Simulation summary

entrance-channel complex of the gas-phase HF + c-(NHSiH$_{2}$NHSiH$_{2}$) → NH$_{2}$SiH$_{2}$NHSiH$_{2}$F reaction, singlet; second reactant: a molecular model of a silazane ring of two Si; surface modeled: silicon nitride / r2SCAN-D4//ωB97X-D3(BJ) (remark: not checked against measurements; a structure keeps a stray imaginary mode) / relative enthalpy at 298 K (vs. separated reactants): -36.6 kJ mol⁻¹